Simulation summary

- IrAl (CsCl prototype), Σ3 (112)[11̄0] symmetric tilt grain boundary, Al on Ir site, one antisite atom per 0.88 nm²: RPBE (remark: not checked against measurements) segregation energy at the most stable site, relative to a substitutional site in bulk IrAl (negative = favorable segregation) -1.04 eV